DFT results

Formula	Symmetry	Method	Depth of the other spin channel's band edge below the valence band maximum [eV]	Width of the fully spin-polarized energy window above the CBM [eV]
KBe<sub>2</sub>CrF<sub>8</sub>	R-3	r2SCAN+U	1.12	0.82
Ag<sub>2</sub>CrO<sub>2</sub>(PO<sub>4</sub>)	C2/m	r2SCAN+U	0.43	1.06
Cs2CeNdS4	P-3m1	r2SCAN+rVV10	2.01	0.04
C<sub>24</sub>H<sub>36</sub>N<sub>2</sub>NiO<sub>8</sub>	P1	r2SCAN+rVV10	0.56	0.75